DFT results

formula & symmetry & system & method & ionization energy [eV] \\
\hline
SnGe(101̄0) surface & P6₃mc, no. 186 & H-capped slab of thickness 11.2 Å & r²SCAN & 4.50 \\
WSSe & P3̄m1, no. 164 & two-dimensional structure, 2-layer-thick film & LDA & 4.74 \\